Relaxed structures from a DFT study of these cases:
- an O vacancy with added NH near the interface of amorphous Al2O3 on β-Ga2O3(-201)
- an O vacancy near the interface of amorphous Al2O3 on β-Ga2O3(-201)

They can include metastable forms and reference structures, such as a clean host or a free molecule. Learned potentials proposed many of the starting structures, and made any amorphous part.

A periodic cell (Al48Ga60HNO161, charge +2), relaxed in r2SCAN:
271
Lattice="10.5862 0 0 0.3246 10.5813 0 0 0 25.3893" pbc="T T T"
Al 0.479 9.938 0.039
Ga 5.976 8.679 0.121
Ga 3.693 6.647 0.24
Ga 7.836 0.148 0.425
Ga 9.888 2.253 0.367
Ga 1.704 4.23 0.457
O 3.392 4.847 0.824
O 5.46 6.937 0.778
O 7.619 9.07 1.02
O 0.996 2.665 1.084
O 6.211 4.015 1.147
O 0.421 5.516 1.073
O 4.774 9.954 1.093
O 9.598 0.471 1.18
O 6.652 1.434 1.246
O 3.895 1.913 1.231
O 8.399 6.133 1.162
O 2.612 7.692 1.277
O 10.495 8.492 1.308
O 1.855 10.427 1.314
O 8.816 3.389 1.404
Ga 6.459 5.876 2.022
Ga 4.345 3.751 2.092
Ga 2.08 1.593 2.235
Ga 1.043 7.181 2.247
Ga 8.692 8.018 2.185
Ga 3.218 9.271 2.162
Ga 5.068 0.786 2.416
Ga 7.27 2.892 2.474
Ga 9.377 4.943 2.486
Ga 10.841 10.103 2.635
O 4.941 5.302 3.128
O 2.764 3.2 3.167
O 7.121 7.354 3.152
O 3.315 0.376 3.291
O 5.505 2.517 3.328
O 9.893 6.707 3.26
O 7.659 4.63 3.354
O 2.071 6.022 3.428
O 4.283 8.18 3.413
O 1.486 8.821 3.407
O 0.627 1.068 3.492
O 9.256 9.439 3.456
O 6.452 10.247 3.504
O 8.32 1.758 3.594
O 10.516 3.92 3.571
Ga 3.782 6.487 3.954
Ga 5.983 8.527 4.008
Ga 10.003 2.255 4.148
Ga 1.655 4.349 4.068
Ga 7.789 0.094 4.151
Ga 3.17 0.508 5.147
Ga 9.734 6.867 5.128
Ga 5.358 2.635 5.185
Ga 7.539 4.754 5.202
Ga 1.362 8.937 5.244
O 4.868 0.95 5.717
O 9.24 5.195 5.735
O 7.05 3.071 5.757
O 0.824 7.266 5.751
O 3.042 9.424 5.757
O 4.201 3.825 5.939
O 1.469 4.474 5.936
O 6.386 5.945 5.942
O 3.645 6.593 5.865
O 8.584 8.036 5.946
O 5.84 8.696 5.894
O 7.663 0.244 5.994
O 2.036 1.696 5.966
O 9.845 2.374 5.999
O 10.769 10.143 5.985
Ga 4.827 5.367 6.931
Ga 7.028 7.47 6.945
Ga 4.074 8.333 6.929
Ga 0.474 1.116 6.975
Ga 8.079 2.009 7.007
Ga 2.652 3.237 6.961
Ga 10.261 4.125 6.981
Ga 1.873 6.214 6.951
Ga 9.205 9.567 6.975
Ga 6.227 10.464 6.957
O 9.283 0.753 8.002
O 6.52 1.421 8.011
O 0.885 2.881 7.993
O 8.708 3.549 8.029
O 3.077 5.005 7.983
O 0.326 5.633 8.023
O 5.251 7.106 7.969
O 2.503 7.757 7.963
O 7.428 9.207 7.981
O 4.692 9.871 7.981
O 1.495 0.053 8.23
O 3.678 2.183 8.214
O 5.854 4.314 8.222
O 8.042 6.413 8.232
O 10.222 8.505 8.238
Ga 3.204 0.488 8.732
Ga 1.345 8.938 8.749
Ga 5.368 2.629 8.761
Ga 7.544 4.742 8.795
Ga 9.743 6.821 8.788
Ga 9.144 0.88 9.844
Ga 0.734 3.024 9.835
Ga 2.93 5.13 9.837
Ga 5.128 7.23 9.82
Ga 7.299 9.33 9.825
O 0.239 1.35 10.431
O 2.421 3.464 10.43
O 4.611 5.577 10.447
O 8.973 9.788 10.438
O 6.803 7.669 10.45
O 3.068 0.62 10.605
O 7.996 2.084 10.635
O 5.237 2.752 10.637
O 3.954 8.413 10.598
O 1.192 9.059 10.622
O 6.143 10.535 10.607
O 10.172 4.204 10.669
O 7.427 4.872 10.682
O 1.777 6.306 10.672
O 9.605 6.941 10.677
Ga 1.292 0.25 11.594
Ga 6.424 1.503 11.602
Ga 3.482 2.383 11.63
Ga 2.409 7.849 11.623
Ga 10.031 8.705 11.641
Ga 4.577 9.962 11.578
Ga 8.613 3.618 11.651
Ga 5.636 4.507 11.68
Ga 0.213 5.738 11.68
Ga 7.831 6.588 11.705
O 1.946 1.767 12.642
O 2.803 9.583 12.63
O 10.651 10.251 12.644
O 4.675 1.144 12.694
O 6.847 3.258 12.707
O 4.074 3.927 12.673
O 6.264 6.033 12.732
O 8.484 8.123 12.688
O 7.448 0.448 12.844
O 9.031 5.338 12.849
O 0.603 7.502 12.784
O 5.592 8.902 12.831
O 9.641 2.578 12.893
O 1.212 4.694 12.918
O 3.386 6.843 12.959
Ga 0.783 2.975 13.338
Ga 7.294 9.334 13.297
Ga 9.161 0.876 13.351
Ga 2.916 5.134 13.435
Ga 5.09 7.253 13.439
Al 2.687 9.717 14.379
Al 4.584 1.162 14.48
Al 6.738 3.302 14.47
Al 9.05 5.461 14.641
Al 0.457 7.662 14.564
O 4.339 10.117 14.915
O 6.209 1.695 15.011
O 1.218 0.235 15.144
O 2.054 8.239 15.139
O 8.977 0.921 15.19
O 0.795 2.903 15.195
N 8.402 3.72 15.233
O 5.588 4.486 15.218
O 10.644 6.038 15.237
O 7.193 9.42 15.188
O 2.837 5.057 15.258
O 7.916 6.657 15.325
O 5.259 7.352 15.318
O 3.507 2.295 15.353
O 9.878 8.749 15.443
Al 6.321 6.021 15.884
Al 7.165 0.499 15.987
Al 1.885 1.672 15.963
Al 4.009 3.89 16.104
Al 5.426 9.022 16.148
Al 9.859 2.795 16.192
Al 8.277 8.26 16.237
Al 10.415 10.383 16.186
Al 1.418 5.192 16.477
O 8.061 3.069 16.643
H 9.862 6.628 16.879
Al 2.262 8.367 16.922
O 5.544 0.088 16.972
O 10.615 1.409 17.139
O 10.565 4.227 17.207
O 6.771 8.147 17.347
O 3.877 9.039 17.256
O 8.61 10.425 17.259
O 2.675 4.227 17.447
O 1.484 6.825 17.382
O 2.551 1.038 17.535
O 6.788 5.383 17.458
O 0.972 9.502 17.454
O 9.329 7.079 17.575
O 5.078 3.53 17.663
Al 4.04 0.141 17.9
Al 6.91 3.585 18.04
Al 1.016 0.466 18.307
Al 8.124 5.965 18.401
Al 3.824 4.158 18.746
Al 7.822 0.518 18.886
O 6.738 1.97 18.945
Al 10.238 4.147 18.943
Al 0.541 7.428 18.874
O 8.466 4.318 18.956
Al 6.628 8.337 19.127
O 4.433 0.479 19.616
O 10.747 5.772 19.595
O 4.211 5.608 19.651
O 7.569 6.917 19.727
O 2.136 7.922 19.674
O 4.93 8.398 19.699
O 7.558 9.666 19.758
O 9.2 0.702 19.892
O 0.486 2.9 19.858
O 10.322 8.598 19.93
O 1.204 0.186 19.965
O 3.51 2.953 19.988
Al 3.658 7.213 20.148
Al 5.281 2.098 20.194
Al 1.971 3.079 20.831
Al 4.453 9.781 20.808
Al 10.563 1.298 20.941
O 5.87 3.734 20.868
Al 1.261 9.152 20.917
Al 9.092 9.614 20.929
Al 5.074 5.306 21.322
Al 0.36 5.814 21.365
Al 8.038 6.533 21.42
O 1.705 4.664 21.683
O 9.266 5.245 21.832
O 4.131 6.869 21.811
O 2.958 9.455 21.774
O 5.473 1.481 21.888
O 10.638 10.249 21.934
O 1.592 1.833 21.961
O 6.445 6.255 22.037
O 0.933 7.339 22.016
O 8.693 8.059 21.961
O 5.597 9.33 22.063
O 9.524 2.221 22.237
O 7.86 0.006 22.31
Al 6.2 0.085 22.744
Al 5.647 3.117 22.727
O 4.328 4.378 22.703
Al 5.518 7.659 22.832
Al 8.914 3.74 22.908
Al 9.28 0.67 23.25
Al 2.703 4.753 23.185
O 7.209 3.704 23.461
Al 3.134 9.423 23.58
Al 1.759 1.727 23.695
Al 8.657 8.278 23.725
Al 1.019 7.372 23.759
O 6.944 7.947 23.992
O 3.081 0.544 24.098
O 2.095 3.412 24.158
O 2.252 6.142 24.206
O 9.902 7.032 24.25
O 4.307 8.183 24.182
O 1.55 8.964 24.262
O 0.255 1.034 24.362
O 5.298 2.4 24.365
O 9.774 4.152 24.407
O 9.434 9.733 24.405
O 6.224 10.496 24.49
O 8.276 1.676 24.671
Al 4.516 0.971 25.149
Al 6.829 2.884 25.14
Al 9.603 5.652 25.312

A periodic cell (Al48Ga60HNO161, charge +1, net moment 1 μB), relaxed in r2SCAN:
271
Lattice="10.5862 0 0 0.3246 10.5813 0 0 0 25.3893" pbc="T T T"
Al 0.446 9.931 0.026
Ga 5.955 8.675 0.133
Ga 3.666 6.654 0.226
Ga 9.865 2.244 0.342
Ga 7.807 0.141 0.415
Ga 1.683 4.22 0.466
O 3.372 4.851 0.812
O 5.435 6.936 0.78
O 7.604 9.063 1.018
O 0.974 2.648 1.072
O 0.392 5.501 1.068
O 4.758 9.952 1.097
O 9.578 0.459 1.159
O 3.874 1.907 1.242
O 6.192 4.02 1.166
O 8.382 6.125 1.156
O 6.647 1.436 1.255
O 2.595 7.695 1.274
O 10.48 8.486 1.295
O 1.838 10.424 1.305
O 8.788 3.384 1.377
Ga 6.447 5.878 2.021
Ga 4.335 3.758 2.088
Ga 2.071 1.592 2.233
Ga 1.032 7.184 2.247
Ga 8.685 8.017 2.183
Ga 3.204 9.271 2.168
Ga 5.059 0.789 2.426
Ga 7.263 2.893 2.488
Ga 9.372 4.942 2.477
Ga 10.836 10.107 2.625
O 2.751 3.21 3.147
O 4.932 5.304 3.126
O 7.115 7.354 3.145
O 3.311 0.376 3.296
O 5.5 2.517 3.334
O 9.892 6.711 3.252
O 7.665 4.628 3.356
O 2.07 6.024 3.417
O 4.285 8.18 3.407
O 1.485 8.827 3.4
O 9.253 9.441 3.442
O 0.622 1.069 3.479
O 6.456 10.245 3.496
O 8.328 1.755 3.585
O 10.518 3.917 3.551
Ga 3.78 6.49 3.957
Ga 5.984 8.527 4.012
Ga 10.008 2.257 4.15
Ga 1.653 4.354 4.067
Ga 7.792 0.094 4.153
Ga 9.76 6.875 5.129
Ga 3.199 0.512 5.157
Ga 5.384 2.639 5.197
Ga 7.566 4.761 5.209
Ga 1.386 8.947 5.245
O 4.903 0.947 5.71
O 7.084 3.071 5.744
O 9.274 5.197 5.718
O 0.858 7.269 5.732
O 3.074 9.422 5.744
O 4.228 3.836 5.93
O 1.497 4.48 5.928
O 6.414 5.957 5.935
O 3.671 6.599 5.86
O 8.614 8.051 5.938
O 5.868 8.703 5.892
O 7.694 0.253 5.991
O 2.067 1.71 5.954
O 9.877 2.384 5.994
O 10.799 10.162 5.971
Ga 4.86 5.375 6.934
Ga 7.061 7.482 6.95
Ga 4.107 8.344 6.937
Ga 0.512 1.127 6.979
Ga 8.115 2.019 7.011
Ga 2.687 3.246 6.965
Ga 10.298 4.136 6.983
Ga 1.907 6.226 6.951
Ga 9.242 9.582 6.978
Ga 6.264 10.475 6.97
O 9.329 0.769 7.999
O 6.557 1.435 8.002
O 0.929 2.892 7.987
O 8.741 3.564 8.009
O 3.116 5.014 7.976
O 0.359 5.651 7.999
O 5.289 7.117 7.966
O 2.537 7.771 7.952
O 7.471 9.221 7.982
O 4.726 9.882 7.975
O 1.55 0.06 8.213
O 3.732 2.184 8.197
O 5.901 4.315 8.2
O 8.094 6.418 8.205
O 10.281 8.519 8.212
Ga 3.25 0.499 8.752
Ga 5.413 2.64 8.776
Ga 7.586 4.755 8.792
Ga 9.788 6.843 8.78
Ga 1.394 8.954 8.764
Ga 0.809 3.032 9.843
Ga 2.998 5.141 9.843
Ga 5.189 7.244 9.83
Ga 7.369 9.352 9.843
Ga 9.218 0.898 9.852
O 0.322 1.353 10.417
O 2.508 3.46 10.399
O 4.688 5.579 10.425
O 6.878 7.676 10.418
O 9.057 9.799 10.415
O 3.139 0.63 10.616
O 8.066 2.099 10.633
O 5.311 2.762 10.64
O 10.234 4.223 10.623
O 1.844 6.33 10.643
O 9.685 6.981 10.648
O 4.023 8.431 10.601
O 1.275 9.086 10.627
O 6.209 10.561 10.601
O 7.489 4.883 10.661
Ga 1.376 0.268 11.621
Ga 6.501 1.518 11.626
Ga 3.551 2.401 11.647
Ga 8.686 3.648 11.642
Ga 2.476 7.86 11.641
Ga 4.662 9.972 11.601
Ga 5.715 4.52 11.687
Ga 0.281 5.753 11.659
Ga 7.91 6.621 11.692
Ga 10.107 8.727 11.654
O 2.007 1.797 12.639
O 10.728 10.281 12.629
O 4.754 1.16 12.699
O 6.936 3.283 12.716
O 4.151 3.941 12.661
O 6.348 6.05 12.701
O 8.55 8.161 12.658
O 2.907 9.601 12.659
O 7.533 0.446 12.842
O 1.313 4.674 12.845
O 9.144 5.41 12.753
O 0.714 7.527 12.763
O 5.693 8.907 12.827
O 9.707 2.604 12.882
O 3.479 6.834 12.933
Ga 9.236 0.898 13.335
Ga 0.844 2.995 13.379
Ga 2.986 5.138 13.441
Ga 5.178 7.258 13.44
Ga 7.383 9.34 13.389
Al 2.843 9.708 14.424
Al 4.702 1.2 14.491
Al 6.858 3.373 14.501
Al 9.178 5.518 14.563
Al 0.615 7.624 14.57
O 6.317 1.742 15.008
O 4.492 10.153 14.961
O 0.229 5.973 15.113
O 2.218 8.209 15.143
O 1.344 0.207 15.156
O 9.121 0.954 15.187
O 0.8 2.869 15.215
N 8.528 3.885 15.231
O 5.655 4.533 15.221
O 7.284 9.488 15.239
O 2.892 5.029 15.251
O 8.039 6.699 15.305
O 5.346 7.375 15.292
O 3.577 2.296 15.353
O 10.038 8.726 15.372
Al 6.449 6.091 15.913
Al 1.934 1.685 15.977
Al 7.365 0.633 16.055
Al 4.089 3.896 16.093
H 8.178 4.285 16.111
Al 9.748 2.664 16.202
Al 5.601 9.036 16.153
Al 10.542 10.308 16.154
Al 1.4 5.146 16.438
Al 8.506 8.266 16.403
Al 2.39 8.279 16.938
O 5.735 0.091 17.132
O 0.135 1.325 17.127
O 7.973 2.074 17.209
O 10.566 4.131 17.207
O 8.783 10.111 17.199
O 6.765 8.033 17.321
O 3.989 9.034 17.255
O 2.721 4.171 17.421
O 6.978 5.22 17.367
O 1.555 6.763 17.356
O 2.656 1.017 17.54
O 1.083 9.412 17.459
O 5.149 3.467 17.715
O 9.342 7.169 17.697
Al 4.143 0.118 17.921
Al 1.136 0.397 18.249
Al 6.991 3.344 18.152
Al 8.227 5.938 18.367
Al 7.729 0.528 18.661
Al 3.849 4.101 18.735
Al 0.354 7.431 18.67
Al 10.247 4.109 18.922
O 8.487 4.232 18.972
Al 6.627 8.261 19.092
O 6.647 1.883 19.278
O 10.701 5.762 19.563
O 2.078 7.91 19.65
O 4.355 0.438 19.676
O 4.177 5.561 19.663
O 7.486 6.799 19.718
O 4.922 8.336 19.706
O 7.565 9.633 19.661
O 9.127 0.748 19.842
O 1.063 0.189 19.933
O 0.466 2.889 19.898
O 10.263 8.619 19.905
O 3.481 2.938 20.019
Al 3.598 7.173 20.109
Al 5.187 2.06 20.32
Al 1.946 3.098 20.847
Al 4.409 9.701 20.801
Al 1.198 9.084 20.883
Al 8.992 9.553 20.902
Al 10.571 1.316 20.96
O 5.801 3.717 20.985
Al 5.013 5.299 21.349
Al 0.313 5.828 21.312
Al 7.965 6.483 21.399
O 1.658 4.68 21.69
O 9.226 5.237 21.833
O 4.069 6.87 21.798
O 2.89 9.453 21.759
O 8.615 8.026 21.942
O 10.559 10.254 21.895
O 5.353 1.476 22.008
O 1.566 1.827 21.965
O 0.862 7.357 21.997
O 6.388 6.238 22.075
O 5.54 9.311 22.084
O 9.463 2.205 22.202
O 7.791 -0.001 22.262
Al 6.139 0.072 22.753
Al 5.591 3.14 22.79
O 4.276 4.414 22.776
Al 5.464 7.639 22.836
Al 8.871 3.738 22.896
Al 9.226 0.64 23.219
Al 2.639 4.766 23.197
O 7.183 3.706 23.5
Al 3.091 9.415 23.562
Al 1.734 1.718 23.703
Al 0.963 7.373 23.741
Al 8.606 8.25 23.711
O 6.895 7.946 23.998
O 3.051 0.532 24.107
O 2.051 3.406 24.159
O 2.182 6.148 24.211
O 9.854 7.014 24.24
O 4.252 8.164 24.184
O 1.506 8.961 24.246
O 0.217 1.022 24.337
O 5.267 2.419 24.427
O 9.754 4.128 24.392
O 9.389 9.713 24.375
O 6.203 10.493 24.504
O 8.247 1.654 24.652
Al 4.489 0.966 25.159
Al 6.819 2.879 25.167
Al 9.577 5.628 25.301

A periodic cell (Al48Ga60HNO161), relaxed in r2SCAN:
271
Lattice="10.5862 0 0 0.3246 10.5813 0 0 0 25.3893" pbc="T T T"
Al 0.459 9.957 0.03
Ga 5.971 8.691 0.126
Ga 3.681 6.664 0.225
Ga 9.879 2.261 0.35
Ga 7.824 0.154 0.41
Ga 1.689 4.241 0.46
O 3.378 4.862 0.83
O 5.45 6.947 0.784
O 7.607 9.085 1.035
O 0.981 2.676 1.095
O 0.398 5.525 1.076
O 4.767 9.958 1.104
O 9.591 0.476 1.177
O 3.883 1.917 1.246
O 6.205 4.029 1.17
O 8.388 6.141 1.165
O 6.654 1.441 1.267
O 2.609 7.699 1.286
O 10.488 8.498 1.309
O 1.849 10.437 1.318
O 8.805 3.394 1.4
Ga 6.455 5.886 2.023
Ga 4.342 3.763 2.092
Ga 2.078 1.602 2.236
Ga 1.04 7.19 2.249
Ga 8.69 8.028 2.183
Ga 3.216 9.279 2.168
Ga 5.071 0.792 2.422
Ga 7.271 2.898 2.489
Ga 9.38 4.949 2.479
Ga 10.843 10.112 2.631
O 4.941 5.31 3.133
O 2.764 3.21 3.166
O 7.122 7.36 3.153
O 3.318 0.382 3.3
O 5.506 2.522 3.339
O 9.895 6.715 3.26
O 7.67 4.635 3.363
O 2.074 6.028 3.426
O 4.289 8.184 3.416
O 1.489 8.83 3.408
O 0.63 1.075 3.49
O 9.26 9.445 3.454
O 6.457 10.251 3.51
O 8.33 1.762 3.596
O 10.523 3.926 3.565
Ga 3.785 6.493 3.96
Ga 5.988 8.53 4.017
Ga 1.66 4.356 4.073
Ga 7.795 0.098 4.155
Ga 10.012 2.263 4.152
Ga 9.755 6.872 5.134
Ga 3.194 0.51 5.158
Ga 5.379 2.636 5.199
Ga 7.563 4.758 5.213
Ga 1.382 8.943 5.25
O 4.897 0.945 5.716
O 7.078 3.068 5.75
O 9.269 5.195 5.728
O 0.853 7.265 5.737
O 3.07 9.418 5.748
O 4.223 3.83 5.938
O 1.495 4.476 5.935
O 6.408 5.951 5.942
O 3.668 6.593 5.865
O 8.605 8.044 5.944
O 5.863 8.696 5.899
O 7.687 0.247 5.995
O 2.061 1.705 5.961
O 9.872 2.38 5.997
O 10.791 10.156 5.976
Ga 4.855 5.367 6.943
Ga 4.101 8.335 6.941
Ga 0.504 1.122 6.984
Ga 8.106 2.013 7.014
Ga 2.68 3.238 6.975
Ga 10.29 4.128 6.99
Ga 1.901 6.217 6.955
Ga 7.053 7.474 6.959
Ga 9.232 9.575 6.983
Ga 6.256 10.467 6.974
O 9.317 0.76 7.999
O 6.548 1.427 8.004
O 0.919 2.884 7.993
O 8.732 3.555 8.013
O 3.109 5.004 7.984
O 0.352 5.644 8.002
O 5.279 7.105 7.974
O 2.529 7.762 7.951
O 7.459 9.211 7.988
O 4.716 9.874 7.976
O 1.544 0.046 8.206
O 3.725 2.172 8.201
O 5.895 4.301 8.206
O 8.085 6.403 8.209
O 10.271 8.505 8.208
Ga 3.24 0.489 8.757
Ga 5.406 2.627 8.788
Ga 7.578 4.742 8.808
Ga 9.778 6.831 8.785
Ga 1.382 8.943 8.761
Ga 5.173 7.221 9.843
Ga 9.191 0.886 9.855
Ga 0.783 3.016 9.855
Ga 2.986 5.117 9.854
Ga 7.344 9.335 9.852
O 0.307 1.323 10.396
O 2.487 3.436 10.399
O 4.676 5.554 10.434
O 6.864 7.654 10.419
O 9.038 9.781 10.405
O 3.115 0.613 10.617
O 8.033 2.085 10.626
O 5.289 2.744 10.647
O 10.205 4.208 10.622
O 9.668 6.964 10.648
O 4 8.413 10.594
O 1.255 9.059 10.617
O 6.178 10.545 10.597
O 7.467 4.866 10.673
O 1.826 6.299 10.654
Ga 1.351 0.252 11.618
Ga 6.472 1.504 11.638
Ga 2.454 7.841 11.637
Ga 10.083 8.696 11.643
Ga 4.637 9.951 11.609
Ga 3.522 2.376 11.657
Ga 8.659 3.628 11.669
Ga 5.703 4.492 11.715
Ga 0.252 5.728 11.674
Ga 7.888 6.597 11.712
O 1.975 1.778 12.642
O 2.873 9.578 12.648
O 10.71 10.238 12.614
O 4.724 1.137 12.702
O 6.925 3.254 12.734
O 4.122 3.92 12.652
O 6.321 6.035 12.71
O 8.526 8.146 12.653
O 7.5 0.405 12.817
O 9.718 2.526 12.809
O 9.123 5.389 12.76
O 0.689 7.496 12.76
O 5.666 8.872 12.818
O 1.286 4.641 12.854
O 3.458 6.819 12.929
Ga 9.203 0.849 13.295
Ga 0.807 2.969 13.413
Ga 2.964 5.12 13.415
Ga 7.35 9.31 13.397
Ga 5.152 7.236 13.469
Al 2.796 9.692 14.414
Al 4.669 1.174 14.505
Al 6.93 3.336 14.561
Al 9.139 5.424 14.602
Al 0.569 7.599 14.566
O 4.446 10.115 14.935
O 6.293 1.7 15.009
O 1.293 0.179 15.149
O 9.067 0.86 15.142
O 0.221 5.945 15.127
O 2.174 8.194 15.142
O 0.714 2.831 15.24
O 5.641 4.474 15.187
O 2.917 5.032 15.227
O 7.226 9.439 15.236
O 3.518 2.27 15.344
N 8.566 3.825 15.254
O 8.018 6.661 15.319
O 5.332 7.32 15.317
O 9.993 8.682 15.368
Al 6.441 5.988 15.878
Al 1.861 1.654 15.983
Al 9.531 2.443 16.038
Al 7.242 0.544 16.111
Al 4.084 3.856 16.075
Al 5.55 8.995 16.173
Al 10.469 10.25 16.181
Al 1.511 5.253 16.415
Al 8.462 8.239 16.415
H 9.834 4.598 16.77
Al 2.349 8.322 16.943
O 5.636 0.076 17.076
O 0.051 1.319 17.11
O 7.936 1.994 17.19
O 8.751 10.072 17.181
O 10.642 4.334 17.257
O 3.946 9.035 17.26
O 2.702 4.215 17.416
O 6.822 5.251 17.433
O 1.557 6.803 17.366
O 6.758 8.063 17.353
O 2.574 1.009 17.542
O 1.023 9.417 17.467
O 5.092 3.439 17.644
O 9.321 7.131 17.704
Al 4.081 0.132 17.926
Al 6.958 3.357 18.049
Al 1.038 0.408 18.285
Al 8.118 5.974 18.352
Al 7.824 0.632 18.747
Al 3.854 4.128 18.714
Al 0.34 7.442 18.698
O 8.5 4.262 18.862
Al 10.237 4.168 19.003
Al 6.636 8.325 19.113
O 6.619 1.958 19.229
O 10.737 5.782 19.604
O 4.354 0.466 19.671
O 4.201 5.578 19.656
O 7.47 6.839 19.736
O 2.104 7.917 19.653
O 4.927 8.377 19.711
O 7.561 9.697 19.668
O 9.173 0.724 19.848
O 0.488 2.903 19.857
O 10.298 8.606 19.922
O 1.177 0.182 19.957
O 3.496 2.971 20.005
Al 3.625 7.194 20.103
Al 5.207 2.087 20.304
Al 1.957 3.097 20.835
Al 4.405 9.739 20.806
Al 9.048 9.652 20.835
Al 10.541 1.291 20.899
Al 1.23 9.115 20.865
O 5.814 3.743 21.003
Al 0.338 5.859 21.346
Al 5.034 5.322 21.353
Al 7.987 6.53 21.405
O 1.667 4.681 21.697
O 9.239 5.259 21.832
O 4.096 6.886 21.794
O 2.912 9.453 21.786
O 8.642 8.068 21.924
O 10.595 10.27 21.913
O 5.371 1.496 22
O 1.581 1.844 21.958
O 0.904 7.366 22.029
O 6.414 6.259 22.092
O 5.548 9.338 22.086
O 9.502 2.236 22.229
O 7.816 0.012 22.3
Al 6.16 0.092 22.748
Al 5.606 3.16 22.783
O 4.292 4.44 22.792
Al 5.485 7.665 22.829
Al 8.892 3.755 22.902
Al 9.258 0.669 23.207
Al 2.651 4.774 23.197
O 7.198 3.723 23.507
Al 3.108 9.428 23.571
Al 1.742 1.733 23.684
Al 8.628 8.306 23.675
Al 0.982 7.394 23.762
O 6.92 7.981 23.996
O 3.06 0.549 24.113
O 2.062 3.417 24.167
O 2.196 6.152 24.23
O 9.865 7.054 24.246
O 4.272 8.175 24.194
O 1.53 8.976 24.277
O 0.238 1.043 24.359
O 5.278 2.44 24.427
O 9.762 4.164 24.407
O 9.411 9.745 24.396
O 6.21 10.516 24.507
O 8.263 1.684 24.676
Al 4.498 0.988 25.152
Al 6.832 2.898 25.16
Al 9.584 5.668 25.301
